smirnite (Bi2O2(TeO3)), electrons / HSE06 + spin-orbit coupling / thermopower S with 1e+18 carriers/cm³ at 300 K -490 μV/K / thermopower S with 1e+19 carriers/cm³ at 300 K -294 μV/K / thermopower S with 1e+20 carriers/cm³ at 300 K -118 μV/K / thermopower S with 1e+21 carriers/cm³ at 300 K -5 μV/K
KNaTeO3·3H2O [P31c], holes / HSE06 + spin-orbit coupling / thermopower S with 1e+18 carriers/cm³ at 300 K 749 μV/K / thermopower S with 1e+19 carriers/cm³ at 300 K 551 μV/K / thermopower S with 1e+20 carriers/cm³ at 300 K 352 μV/K / thermopower S with 1e+21 carriers/cm³ at 300 K 148 μV/K
AgCuInGaTe4 [I-4], holes / r2SCAN + spin-orbit coupling (remark: The undoped crystal's own electrons and holes change the coefficient by 10 μV/K or more up to 10¹⁸ per cm³ at 600 K and up to 10¹⁹ at 900 K, and the second set's often at heavier doping and lower temperature too. Those values, of which some even have their sign reversed, hang on the gap, and on giving electrons and holes the same relaxation time. r2SCAN usually makes a gap too narrow. HSE06 gives these bands a gap of 0.90 eV) / thermopower S with 1e+18 carriers/cm³ at 300 K 420 μV/K / thermopower S with 1e+19 carriers/cm³ at 300 K 238 μV/K / thermopower S with 1e+20 carriers/cm³ at 300 K 96 μV/K / thermopower S with 1e+21 carriers/cm³ at 300 K 32 μV/K
high-pressure delta-V2O5, electrons / r2SCAN + spin-orbit coupling / thermopower S with 1e+18 carriers/cm³ at 300 K -646 μV/K / thermopower S with 1e+19 carriers/cm³ at 300 K -448 μV/K / thermopower S with 1e+20 carriers/cm³ at 300 K -252 μV/K / thermopower S with 1e+21 carriers/cm³ at 300 K -77 μV/K
ZnSe [Fm-3m, #225], electrons / r2SCAN + spin-orbit coupling (remark: The undoped crystal's own electrons and holes change the coefficient by 10 μV/K or more up to 10²⁰ per cm³ at 300 K, up to 10²⁰ at 600 K and up to 10²¹ at 900 K, and the second set's often at heavier doping and lower temperature too. Those values, of which some even have their sign reversed, hang on the overlap, and on giving electrons and holes the same relaxation time. r2SCAN can close a real gap. HSE06 gives these bands no gap) / thermopower S with 1e+18 carriers/cm³ at 300 K 41 μV/K / thermopower S with 1e+19 carriers/cm³ at 300 K 41 μV/K / thermopower S with 1e+20 carriers/cm³ at 300 K 38 μV/K / thermopower S with 1e+21 carriers/cm³ at 300 K -13 μV/K
Cd4BeS5 [I-4], holes / r2SCAN + spin-orbit coupling / thermopower S with 1e+18 carriers/cm³ at 300 K 608 μV/K / thermopower S with 1e+19 carriers/cm³ at 300 K 411 μV/K / thermopower S with 1e+20 carriers/cm³ at 300 K 226 μV/K / thermopower S with 1e+21 carriers/cm³ at 300 K 80 μV/K
Mg2Al2Se5 [P-3m1], electrons / HSE06 + spin-orbit coupling / thermopower S with 1e+18 carriers/cm³ at 300 K -296 μV/K / thermopower S with 1e+19 carriers/cm³ at 300 K -126 μV/K / thermopower S with 1e+20 carriers/cm³ at 300 K -86 μV/K / thermopower S with 1e+21 carriers/cm³ at 300 K -48 μV/K
KSbP2S6 [P21, #4], holes / r2SCAN + spin-orbit coupling / thermopower S with 1e+18 carriers/cm³ at 300 K 569 μV/K / thermopower S with 1e+19 carriers/cm³ at 300 K 372 μV/K / thermopower S with 1e+20 carriers/cm³ at 300 K 193 μV/K / thermopower S with 1e+21 carriers/cm³ at 300 K 93 μV/K
Ba(OH)2·3H2O [Pnma, #62], holes / HSE06 + spin-orbit coupling (remark: The holes are so heavy that they may hop rather than move in bands, which the calculation assumes) / thermopower S with 1e+18 carriers/cm³ at 300 K 739 μV/K / thermopower S with 1e+19 carriers/cm³ at 300 K 541 μV/K / thermopower S with 1e+20 carriers/cm³ at 300 K 344 μV/K / thermopower S with 1e+21 carriers/cm³ at 300 K 157 μV/K
Sn(AsO4)F [Pnma, #62], electrons / r2SCAN + spin-orbit coupling / thermopower S with 1e+18 carriers/cm³ at 300 K -370 μV/K / thermopower S with 1e+19 carriers/cm³ at 300 K -183 μV/K / thermopower S with 1e+20 carriers/cm³ at 300 K -54 μV/K
Cs4KLiGa2F12 [R-3m], holes / HSE06 + spin-orbit coupling (remark: The holes are so heavy that they may hop rather than move in bands, which the calculation assumes) / thermopower S with 1e+18 carriers/cm³ at 300 K 813 μV/K / thermopower S with 1e+19 carriers/cm³ at 300 K 614 μV/K / thermopower S with 1e+20 carriers/cm³ at 300 K 416 μV/K / thermopower S with 1e+21 carriers/cm³ at 300 K 216 μV/K
trechmannite (AgAsS2), holes / r2SCAN + spin-orbit coupling / thermopower S with 1e+18 carriers/cm³ at 300 K 725 μV/K / thermopower S with 1e+19 carriers/cm³ at 300 K 527 μV/K / thermopower S with 1e+20 carriers/cm³ at 300 K 329 μV/K / thermopower S with 1e+21 carriers/cm³ at 300 K 130 μV/K
Ag2MgSiS4 [I-42m, #121], holes / r2SCAN + spin-orbit coupling / thermopower S with 1e+18 carriers/cm³ at 300 K 621 μV/K / thermopower S with 1e+19 carriers/cm³ at 300 K 423 μV/K / thermopower S with 1e+20 carriers/cm³ at 300 K 229 μV/K / thermopower S with 1e+21 carriers/cm³ at 300 K 94 μV/K
La2CoAlO6 [R-3], electrons / HSE06 + spin-orbit coupling / thermopower S with 1e+18 carriers/cm³ at 300 K -611 μV/K / thermopower S with 1e+19 carriers/cm³ at 300 K -414 μV/K / thermopower S with 1e+20 carriers/cm³ at 300 K -222 μV/K / thermopower S with 1e+21 carriers/cm³ at 300 K -74 μV/K
ZnInGaTe2Se2 [P1, #1], electrons / r2SCAN + spin-orbit coupling / thermopower S with 1e+18 carriers/cm³ at 300 K -265 μV/K / thermopower S with 1e+19 carriers/cm³ at 300 K -104 μV/K / thermopower S with 1e+20 carriers/cm³ at 300 K -61 μV/K
K3PdH5 [P4/mbm], electrons / r2SCAN + spin-orbit coupling / thermopower S with 1e+18 carriers/cm³ at 300 K -557 μV/K / thermopower S with 1e+19 carriers/cm³ at 300 K -361 μV/K / thermopower S with 1e+20 carriers/cm³ at 300 K -183 μV/K / thermopower S with 1e+21 carriers/cm³ at 300 K -59 μV/K
Ba4PtTi2O10 [Cmce], holes / r2SCAN + spin-orbit coupling (remark: The holes are so heavy that they may hop rather than move in bands, which the calculation assumes) / thermopower S with 1e+18 carriers/cm³ at 300 K 719 μV/K / thermopower S with 1e+19 carriers/cm³ at 300 K 520 μV/K / thermopower S with 1e+20 carriers/cm³ at 300 K 323 μV/K / thermopower S with 1e+21 carriers/cm³ at 300 K 129 μV/K
AlVMoO7 [Pnma], electrons / HSE06 + spin-orbit coupling / thermopower S with 1e+18 carriers/cm³ at 300 K -719 μV/K / thermopower S with 1e+19 carriers/cm³ at 300 K -521 μV/K / thermopower S with 1e+20 carriers/cm³ at 300 K -321 μV/K / thermopower S with 1e+21 carriers/cm³ at 300 K -110 μV/K
Sc2SeS2 [Immm, #71], electrons / r2SCAN + spin-orbit coupling / thermopower S with 1e+18 carriers/cm³ at 300 K -458 μV/K / thermopower S with 1e+19 carriers/cm³ at 300 K -267 μV/K / thermopower S with 1e+20 carriers/cm³ at 300 K -134 μV/K / thermopower S with 1e+21 carriers/cm³ at 300 K -77 μV/K
In2GeS4 [C2/m, #12], holes / r2SCAN + spin-orbit coupling (remark: The undoped crystal's own electrons and holes change the coefficient by 10 μV/K or more up to 10¹⁹ per cm³ at 900 K, and the second set's often at heavier doping and lower temperature too. Those values hang on the gap, and on giving electrons and holes the same relaxation time. r2SCAN usually makes a gap too narrow. HSE06 gives these bands a gap of 1.15 eV) / thermopower S with 1e+18 carriers/cm³ at 300 K 542 μV/K / thermopower S with 1e+19 carriers/cm³ at 300 K 346 μV/K / thermopower S with 1e+20 carriers/cm³ at 300 K 166 μV/K / thermopower S with 1e+21 carriers/cm³ at 300 K 45 μV/K
Li2NiO2 [Immm, #71], electrons / HSE06 + spin-orbit coupling / thermopower S with 1e+18 carriers/cm³ at 300 K -637 μV/K / thermopower S with 1e+19 carriers/cm³ at 300 K -439 μV/K / thermopower S with 1e+20 carriers/cm³ at 300 K -246 μV/K / thermopower S with 1e+21 carriers/cm³ at 300 K -90 μV/K
ZnZr(SO4)3 [R3c, #161], electrons / HSE06 + spin-orbit coupling / thermopower S with 1e+18 carriers/cm³ at 300 K -709 μV/K / thermopower S with 1e+19 carriers/cm³ at 300 K -511 μV/K / thermopower S with 1e+20 carriers/cm³ at 300 K -312 μV/K / thermopower S with 1e+21 carriers/cm³ at 300 K -109 μV/K
MgGe2O5 [C2/c], holes / r2SCAN + spin-orbit coupling / thermopower S with 1e+18 carriers/cm³ at 300 K 699 μV/K / thermopower S with 1e+19 carriers/cm³ at 300 K 501 μV/K / thermopower S with 1e+20 carriers/cm³ at 300 K 306 μV/K / thermopower S with 1e+21 carriers/cm³ at 300 K 134 μV/K
Mg4TeSe2S [P-4m2], electrons / r2SCAN + spin-orbit coupling / thermopower S with 1e+18 carriers/cm³ at 300 K -311 μV/K / thermopower S with 1e+19 carriers/cm³ at 300 K -134 μV/K / thermopower S with 1e+20 carriers/cm³ at 300 K -37 μV/K
stannite Cu2CdSiTe4, holes / HSE06 + spin-orbit coupling / thermopower S with 1e+18 carriers/cm³ at 300 K 435 μV/K / thermopower S with 1e+19 carriers/cm³ at 300 K 241 μV/K / thermopower S with 1e+20 carriers/cm³ at 300 K 89 μV/K / thermopower S with 1e+21 carriers/cm³ at 300 K 30 μV/K
wurtz-stannite Li2CdSiS4, holes / r2SCAN + spin-orbit coupling / thermopower S with 1e+18 carriers/cm³ at 300 K 631 μV/K / thermopower S with 1e+19 carriers/cm³ at 300 K 433 μV/K / thermopower S with 1e+20 carriers/cm³ at 300 K 238 μV/K / thermopower S with 1e+21 carriers/cm³ at 300 K 64 μV/K
CH3NH3AsO2·H2O [P21, #4], electrons / r2SCAN + spin-orbit coupling / thermopower S with 1e+18 carriers/cm³ at 300 K -638 μV/K / thermopower S with 1e+19 carriers/cm³ at 300 K -440 μV/K / thermopower S with 1e+20 carriers/cm³ at 300 K -246 μV/K / thermopower S with 1e+21 carriers/cm³ at 300 K -69 μV/K
AgBS2 [I-42d, #122], holes / r2SCAN + spin-orbit coupling / thermopower S with 1e+18 carriers/cm³ at 300 K 664 μV/K / thermopower S with 1e+19 carriers/cm³ at 300 K 466 μV/K / thermopower S with 1e+20 carriers/cm³ at 300 K 274 μV/K / thermopower S with 1e+21 carriers/cm³ at 300 K 111 μV/K
α-Ca(BH4)2 [Fddd, #70], holes / r2SCAN + spin-orbit coupling / thermopower S with 1e+18 carriers/cm³ at 300 K 610 μV/K / thermopower S with 1e+19 carriers/cm³ at 300 K 415 μV/K / thermopower S with 1e+20 carriers/cm³ at 300 K 235 μV/K / thermopower S with 1e+21 carriers/cm³ at 300 K 94 μV/K
CdI2-type MgI2, electrons / HSE06 + spin-orbit coupling / thermopower S with 1e+18 carriers/cm³ at 300 K -577 μV/K / thermopower S with 1e+19 carriers/cm³ at 300 K -380 μV/K / thermopower S with 1e+20 carriers/cm³ at 300 K -192 μV/K / thermopower S with 1e+21 carriers/cm³ at 300 K -52 μV/K
Sr2ScSbO6 [P21/c, #14], electrons / HSE06 + spin-orbit coupling / thermopower S with 1e+18 carriers/cm³ at 300 K -483 μV/K / thermopower S with 1e+19 carriers/cm³ at 300 K -293 μV/K / thermopower S with 1e+20 carriers/cm³ at 300 K -141 μV/K / thermopower S with 1e+21 carriers/cm³ at 300 K -46 μV/K
PbSO3 [P21/m], electrons / HSE06 + spin-orbit coupling / thermopower S with 1e+18 carriers/cm³ at 300 K -552 μV/K / thermopower S with 1e+19 carriers/cm³ at 300 K -356 μV/K / thermopower S with 1e+20 carriers/cm³ at 300 K -178 μV/K / thermopower S with 1e+21 carriers/cm³ at 300 K -81 μV/K